Simulation summary

At the PET-OMAD-S+D3(BJ) (machine-learned potential) level, SiHBr3 (space group P63) (pressurized to 2 GPa) shows a lowest optical phonon at the zone centre (negative if imaginary) of 49.98 cm⁻¹.

At the PET-OMat-S (machine-learned potential) level, VGa12 (space group Im-3) shows a lowest optical phonon at the zone centre (negative if imaginary) of 55.66 cm⁻¹.